{"compound": "tetragonal Y5AgCu2", "space_group": "I4/mcm, tetragonal", "system": "neutral native Cu interstitial (Cu_i), 32-site supercell, all Δμ = 0 relative to the elemental phases", "method": "r2SCAN+D3(BJ)", "E_f [eV]": 0.44}
{"compound": "SnCSi6", "space_group": "I212121", "method": "PET-MAD-S 1.6 (machine-learned potential)", "volume per atom [A^3/atom]": 18.4}